The (100) facet of AlTiTaO6 [P42nm] (thickness t = 6.9 Å) was studied in AM05, where its E_vac − E_VBM equals 7.62 eV.
Within PBEsol, the (110) facet of TlPS3 [Immm] (thickness t = 5.1 Å) is found to have an E_vac − E_VBM of 5.66 eV.
Within r2SCAN+SOC, the (010) facet of Ti2Te3 [C2/m] (thickness t = 3.7 Å) is found to have an E_vac − E_VBM of 4.98 eV.
Within HSE06+D3(BJ), a two-dimensional crystal of SbBO3 [P-1] (2-layer-thick film) is found to have an E_vac − E_VBM of 6.57 eV.
Within PBEsol, the (100) facet of GaMoO4F [P4/nmm] (thickness t = 6.8 Å) is found to have an E_vac − E_VBM of 8.20 eV.
Within HISS+SOC, the (11-20) facet of CdZn3S2Te2 [P3m1] (thickness t = 4.1 Å) is found to have an E_vac − E_VBM of 6.47 eV.
The (10-10) facet of Zn3SeTe2 [P63mc] (thickness t = 7.2 Å) was studied in HSE06, where its E_vac − E_VBM equals 5.76 eV.
Within r2SCAN, the (100) facet of K2HOBr [P21/m] (thickness t = 12.6 Å) is found to have an E_vac − E_VBM of 4.70 eV.
The (100) facet of zinc diarsenide (ZnAs2) [P43212] (thickness t = 8.0 Å) was studied in HISS, where its E_vac − E_VBM equals 5.00 eV.
The (110) surface of InGaSb2 [Pmc21] (11.6 Å film) was studied in HSE06, where its E_vac − E_VBM equals 4.87 eV.
Within r2SCAN+D3(BJ), the (110) surface of AlSb [P42/mnm] (13.3 Å film) is found to have an E_vac − E_VBM of 5.16 eV. In experiments on AlSb (F-43m), the ionisation energy is 5.15 eV (single crystal, (110) face, photoelectric threshold).
Within HSE06, the (10-11) facet of CdCo2F6 [P-31m] (thickness t = 13.2 Å) is found to have an E_vac − E_VBM of 7.54 eV.
The (010) facet of YScTe3 [P21/m] (thickness t = 8.4 Å) was studied in HISS+SOC, where its E_vac − E_VBM equals 6.27 eV.
Within WC, the (110) facet of distrontium stannate (Sr2SnO4) [Cmce] (thickness t = 13.0 Å) is found to have an E_vac − E_VBM of 5.02 eV.
Within HSE06, the (11-20) facet of Pb3CdTe4 [R-3m] (thickness t = 4.5 Å) is found to have an E_vac − E_VBM of 5.30 eV.
Within PBEsol, a two-dimensional crystal of SnSSe is found to have an E_vac − E_VBM of 6.28 eV.